Calculated properties

When VFe2S4 (space group Pm) is calculated with SCAN+rVV10 (remark: doubtful: it includes the strain energy of another functional's geometry), the formation energy per atom is -0.64 eV atom⁻¹.
In the lab, Te (A8, P3121) shows a work function of 4.73 eV (thermionic). We ran HSE06 hybrid DFT on the (0001) face of Te (space group P3121) (7.9 Å thick) (remark: doubtful) and found that its work function is 4.85 eV.
When Mg5Au4Ge (space group P4/mmm) is calculated with DFT (PBEsol), the formation energy per atom is -0.50 eV atom⁻¹.
When a tin-for-vanadium substitution (Sn_V) in scheelite-type LuO4V (1 in every 4 substituted) is calculated with WC (remark: doubtful), the net spin magnetic moment per cell is 0.000 Bohr magnetons and the max. atomic spin moment ms is 0.000 Bohr magnetons.
When an arsenic-for-antimony substitution (As_Sb) in EuMg2Sb2 (space group P-3m1) (with 16.7% arsenic) is calculated with r2SCAN meta-GGA, the density of states within about 0.4 eV of the Fermi energy is 1.261 states/eV per atom, the spin polarisation near the Fermi level is 98.26 %, the net spin magnetic moment per cell is 21 Bohr magnetons and the max. atomic spin moment ms is 6.559 Bohr magnetons.
When GaIr3Si4Y2 (space group P-4m2) is calculated with DFT-LDA, the density of states within about 0.4 eV of the Fermi energy is 0.485 states/eV per atom.
We ran PET-OMat-S+D3(BJ) (machine-learned potential) on BeCdSi2P4 (space group I-4) and found that its shear modulus (VRH average) is 51.06 GPa, its modulus of elasticity (Hill average) is 128.7 GPa, its elastic stiffness constant C11 is 137.0 GPa, its elastic stiffness constant C12 is 64.89 GPa, its elastic stiffness constant C13 is 66.74 GPa and its elastic stiffness constant C33 is 133.1 GPa.
When the (001) face of BaScTe3 (space group C2/m) (8.1 Å thick) is calculated with TASK, the electron affinity χ is 4.04 eV.
When B2Mg2Rh5Zn (space group P4/mbm) is calculated with DFT (PBEsol), the density of states within about 0.4 eV of the Fermi energy is 0.344 states/eV per atom.
When a neutral gallium vacancy (V_Ga) (12-fold site) in Co5Ga6 (space group C2/m) (33-atom supercell) is calculated with HSE12s, the density of states within about 0.4 eV of the Fermi energy is 0.280 states/eV per atom.
We ran r2SCAN meta-GGA on Sc6RhAs2 (space group P-62m) and found that its calculated band gap is 0.00 eV.
We ran DFT (PBEsol) on the (010) face of Br2CsFSn (space group P21/m) (8.7 Å thick) (remark: doubtful: the cells may differ in a second way, such as a distortion that only some of them made, so their differences needn't come from the stated change) and found that its electron affinity χ is 2.62 eV.
We ran r2SCAN meta-GGA on a (101) film of AuCu8 (about 10 Å thick ({311} on the underlying cubic axes), with Mn for the outermost Cu) and found that its magnetization M is 1.00 Bohr magnetons per atom.
When the (100) face of Ag3In (space group I4/mmm) (4.2 Å thick) is calculated with DFT (PBEsol), the average nearest-neighbour interatomic distance is 2.858 Å, the height difference between the highest and lowest nuclei in the film is 2.367 Å and the minimum interatomic distance is 2.843 Å.
When the (100) face of Al9Nb2Ta (space group C2/m) (4.3 Å thick) is calculated with DFT-LDA (remark: doubtful: it includes the strain energy of another functional's geometry), the surface formation energy is 2.51 J m-2.
We ran r2SCAN meta-GGA on the (100) face of GeNiTa (space group Pnma) (6.2 Å thick) and found that its density of states within about 0.2 eV of the Fermi energy is 0.976 states/eV per atom.